Computed values

compound & system & theory & remark & adsorption energy (negative if bound) [eV] & adsorption energy (against half a free Cl2 molecule) [eV] \\
\hline
atomic Cl adsorbed on fluorinated bixbyite Y2O3(111), with 3.1 bridging F per nm² & 0.52 adsorbates per nm² & r2SCAN+rVV10 & not checked against measurements; a self-trapped state could be lower; the gap nearly closes, so it's sensitive to the cell and method & -2.20 & -0.89 \\